DFT results

hexagonal close-packed Ru, r2SCAN-relaxed structure / DFT-HSE06 / average carrier speed at the Fermi level 8.84 ×10⁵ m/s
a-In-Zn-O (cation ratio In:Zn = 1:5), O atom (bonded to 4 Zn; to 5 Zn without the defect; 3.43 Å from the defect) at interstitial H (charge +1; as a hydroxyl; nearest metals Zn at 2.4 Å, Zn at 2.4 Å, Zn at 2.6 Å, Zn at 2.7 Å and Zn at 2.7 Å) / LAK on r2SCAN geometries (remark: such values missed their lab check; a learned potential made the glass) / ¹⁷O quadrupole coupling C_Q (eQV_zz/h) 1.68 MHz
first transition state in the aqueous oxidation of the Si-Si bond of Si(SiH3)(PH2)(OH)-SiH3 (a cluster model of silicon with phosphorus) by HO2⁻, 3 further explicit waters, etchant at 1 mol/L, multistep oxidation; at this point: Si-O forms / B3LYP-D4/C-PCM / silicon–silicon separation along the bond to the leaving group 2.346 Å / magnitude of the imaginary wavenumber 68 cm⁻¹ / incipient Si–O bond length 2.428 Å / attack angle relative to the bond to the leaving group 81 degrees
reaction HBr* + O* → OH* + Br* on Si-terminated hexagonal MoSi2(10-11) / RPBE//rev-vdW-DF2 / energy barrier measured from the isolated adsorbed reactants 0.23 eV
gas-phase dissociative ionization e⁻ + GaCl2(StBu) → GaCl(StBu) + Cl⁺ + 2 e⁻ / ωB97M-V//ωB97X-D3(BJ) (remark: not checked against measurements) / thermodynamic threshold energy at 0 K 17.20 eV
pristine (0001) facet of α-phase Al2O3, surface O atom (bonded to 3 Al, and to Zr of the adsorbate; 0.1 Å below the adsorbate-free surface's top heavy atom; O-Al 1.79 to 2.00 Å, O-adsorbate Zr 2.31 Å) beside intact adsorbed ZrCl4, coverage 0.73 × 10¹⁴ cm⁻² / HSE06 ΔSCF on r2SCAN+rVV10 geometries (remark: its lab check passed, but had no case like this) / BE(O 1s) relative to E_vac of the surface prior to adsorption (single-line experimental calibration) 536.09 eV / O 1s relative binding energy (substrate line set to zero) 0.85 eV
[CeF4(H2O)2]− in water, distorted octahedral, S = 1/2 / ωB97M-V/SMD//B3LYP-D4 with no outer waters / smallest Wiberg bond order among the Ce–F bonds 0.55 / WBI_max(Ce–F) 0.66 / smallest WBI between Ce and a coordinated water molecule 0.17 / largest Ce–water Wiberg bond order 0.19
decomposition of surface-bound AlH3Cl to surface-bound AlH3 and chlorine adatom on Mo(110) / RPBE//rev-vdW-DF2 (remark: this method puts whole depositions too far uphill; a bond is so stretched that an adsorbate may be little more than its pieces) / surface reaction energy ΔE, each adsorbate in its own cell -0.23 eV
reaction C(OH)(g) + e⁻ → C⁺(g) + OH⁻(g) + e⁻ / PBE0-D3(BJ)//ωB97X-D3(BJ) (remark: not checked against measurements) / thermodynamic threshold energy at 0 K 15.57 eV
two-atom system of uncharged Ga and Rh in free space, lowest-energy state found, separate α and β spatial orbitals / scalar-relativistic r2SCAN / ⟨S²⟩ at 1.3 Å 0.00 / ⟨S²⟩ at 1.4 Å 0.00 / ⟨S²⟩ at 1.5 Å 0.00 / ⟨S²⟩ at 1.6 Å 0.00 / ⟨S²⟩ at 1.8 Å 0.00 / ⟨S²⟩ at 2 Å 0.00
wurtzite ZnO(0001) thin-film capacitor with its top and bottom Pt(111) electrodes shorted together, 8 cation layers, fcc platinum pseudomorphic to the film, single ferroelectric domain, abrupt junctions / PBEsol on r2SCAN+rVV10 geometries (remark: the same calculation in HSE06 missed its lab check; carriers spilled into the film in r2SCAN+rVV10, so barriers and fields reflect a pinned band edge, not the interface) / Φn (P pointing away from the interface) -0.41 eV / electron Schottky barrier height with polarization pointing toward the interface 0.18 eV / hole injection barrier at the electrode from which the polarization points away 1.12 eV / p-type SBH (polarization into the interface) 0.53 eV
gadolinium and cerium co-doped monoclinic Hf0.5Zr0.5O2 (P21/c) on 6.25% and 3.12% of cation sites respectively, with 1.56% of O sites vacant for charge compensation, cell and ions relaxed to zero stress, single Zr15Hf14Gd2CeO63 SQS cell / DFT-PBEsol / one third of the trace of the static dielectric tensor at fixed strain 19.7 / lowest principal static dielectric constant at constant strain 16.8 / middle eigenvalue of the static dielectric tensor at fixed strain 20.2 / maximum principal value of the clamped static dielectric tensor (constant strain) 22.2
Pd2Si (P-62m), 0.2 at.% excess Si / r2SCAN + dilute-defect thermodynamics (remark: this method missed its lab check on diffusion in compounds; a lower path may exist; the crystal distorts easily, so it may depend on the cell) / total effective activation energy Qc for diffusion parallel to the c axis by the Si antisite/vacancy defect pair at 300 °C, sum of formation and migration terms 2.69 eV
gas-phase reaction C2H6 → C2H5 + H / RPBE//PBE0-D3(BJ) (remark: not checked against measurements) / reaction enthalpy at 298 K 395.8 kJ mol⁻¹
N/Ti-terminated TiN(100) with adsorbed (CH3)3CNH / optB88-vdW//rev-vdW-DF2 (remark: the same calculation in rev-vdW-DF2 missed its lab check) / formation energy relative to CH4(g), NH3(g) and H2(g) 1.82 eV
(Y, Nb) co-doped SrTiO3 perovskite (1 Y and 1 Nb on Ti sites per 8 f.u.), lowest-energy configuration found, zero stress, space group P1, pseudocubic axes with a ≤ b ≤ c / DFT (LDA) (remark: not checked against measurements) / a-axis length 3.912 Å / b 3.917 Å / c-axis lattice constant 3.923 Å / cell volume divided by the number of formula units 60.11 Å3 / mean octahedron–anion–octahedron bond angle 162.9 degrees / maximum absolute deviation of the lattice angles α, β, γ from 90° 0.2 degrees